First-principles data

Within r²SCAN+rVV10, the band of the Si-O stretch of OH bonded to Si (mixed with the motion of the slab's own bonds; the lower in wavenumber of 2 such; one mode per cell) at the reacting site after the step O-SiMe3* + HfCl4 → O-HfCl3* + SiMe3Cl (earlier: SiMe3(NMe2) binds at O-H and loses NMe2 as HNMe2) on hydroxylated α-cristobalite SiO2(101) (single silanols, 4.9 OH/nm²) (cell covering 1.6 square nanometres) (remark: such values missed their lab check in r2SCAN+rVV10; the product may have lower forms) is found to have a wave number (harmonic) of 931 1/cm and a ν̃_harm with H replaced by ²H of 908 1/cm.